Ni7Mn in #225 was studied in MEAM (force field), where its volume per atom equals 11.1 Å³ per atom.
Within MACE-MPA-0+D3(BJ) (machine-learned potential), ZnAc2O4 in I4/mmm is found to have a volume per atom of 14.4 Å³ per atom.
Within PBEsol, Ba2AuN in Cmcm (-1% biaxial strain in the (001) plane) is found to have a volume per atom of 25.8 Å³ per atom.
Within LDA, TaNbWMo in F-43m is found to have a volume per atom of 16.1 Å³ per atom.